Computed values

Ba16Co15O48Rh [P-1] | r2SCAN+U (remark: the magnetic order is undecided) | maximum local magnetic moment: 0.94 Bohr magnetons | magnetisation μ_0M: 0.02 T | energy of the lowest non-ferromagnetic order relative to the ferromagnetic state: -2 meV per magnetic atom
CuIn15S16Te8 [Cm] | HSEsol | maximum local magnetic moment: 0.41 Bohr magnetons | magnetisation μ_0M: 0.02 T
Al4MnPd2 [R-3m] | DFT-r2SCAN | maximum local magnetic moment: 3.55 Bohr magnetons | magnetisation μ_0M: 0.00 T | magnitude of the spin polarisation of the Fermi-level density of states: 0.00 % | energy of the lowest non-ferromagnetic order relative to the ferromagnetic state: -38 meV per magnetic atom
Bi16O25 [I-42m] | DFT-r2SCAN | maximum local magnetic moment: 0.52 Bohr magnetons | magnetisation μ_0M: 0.03 T | energy of the lowest non-ferromagnetic order relative to the ferromagnetic state: 4 meV per magnetic atom
Co5Gd [P6/mmm] | DFT-r2SCAN | maximum local magnetic moment: 7.30 Bohr magnetons | magnetisation μ_0M: 0.10 T | magnitude of the spin polarisation of the Fermi-level density of states: 80 % | energy of the lowest non-ferromagnetic order relative to the ferromagnetic state: -63 meV per magnetic atom [lab value: saturation magnetisation 0.35 T (298 K)]
CoLi24Nb7O32 [Cm] | DFT-r2SCAN | maximum local magnetic moment: 2.38 Bohr magnetons | magnetisation μ_0M: 0.00 T | energy of the lowest non-ferromagnetic order relative to the ferromagnetic state: -1 meV per magnetic atom
FeIn31Sn16Se16 [P2] | r2SCAN+rVV10 | maximum local magnetic moment: 3.40 Bohr magnetons | magnetisation μ_0M: 0.00 T | magnitude of the spin polarisation of the Fermi-level density of states: 0.00 % | energy of the lowest non-ferromagnetic order relative to the ferromagnetic state: -8 meV per magnetic atom
Ba5Bi3O [I4/mcm] | DFT-r2SCAN | maximum local magnetic moment: 0.22 Bohr magnetons | magnetisation μ_0M: 0.00 T | energy of the lowest non-ferromagnetic order relative to the ferromagnetic state: -6 meV per magnetic atom